Computed values

NbN on nitride planes Al·Al·Al·Al·Ga·Al·Al·Ga·Al·Al·Ga·Al on GaN at −1.3% strain, In in channel plane 2 / PBE (remark: planes in order from the GaN) / sheet density 16.9 10¹²/cm² / average barrier height 1.49 eV / buckling of the flattest nitride plane 0.59 Å / depth of the 2DEG 3.81 Å / intersubband energy separation ΔE 0.938 eV
TiN-gated GaN with a 9-monolayer nitride barrier (layer sequence 7×Al, 2×Ga) and In in channel monolayer 2 at strain ε = −2.4% / GGA-PBEsol (remark: planes in order from the GaN) / sheet density 14.0 10¹²/cm² / average barrier height 1.87 eV / buckling of the flattest nitride plane 0.60 Å / depth of the 2DEG 3.64 Å / intersubband energy separation ΔE 1.05 eV